Computed values

crystal; case; functional; remark; binding energy (positive if they attract) (C_O(+2) + F_i(-1) → C_O–F_i(+1)) [eV]
m-HfO2; carbon–fluorine defect pair (C(O)–F(i)); DFT-r2SCAN; "C_O–F_i(+1) can rearrange into a lower defect; C_O–F_i can rearrange into a lower defect; F_i can rearrange into a lower defect"; 2.31